First-principles data

[r²SCAN] ordered SrLaSb0.75As0.25 in Amm2, orthorhombic: theoretical band gap = 0.00 eV
[r²SCAN+SOC] FeAu in Pm-3m, cubic (remark: not the ground state): net moment = 1.61 μB/atom
[r²SCAN] TaW5Mo in Fmm2, orthorhombic, (001) biaxial strain, ε = -1.5% (remark: doubtful): energy relative to the unstrained cell = 12.15 meV/atom
[r²SCAN+D3(BJ)] Bi3SbSeTe5 in R3m, rhombohedral, P = 2 GPa: theoretical smallest direct gap = 0.444 eV
[r²SCAN+D3(BJ)-ATM] VPd5Si in P4/mmm, tetragonal: energy of formation = -0.50 eV/atom
[GGA-PBEsol] Ga3BP4 in Amm2, orthorhombic: energy of formation = -0.25 eV/atom
[MACE-MPA-0 (machine-learned potential)] TiNiAl4 in F222, orthorhombic (remark: without LO-TO splitting): top optical phonon = 352 cm-1
[vdW-DF2] KAgH3 in I4/mmm, tetragonal (remark: without LO-TO splitting): top optical phonon = 1475 cm-1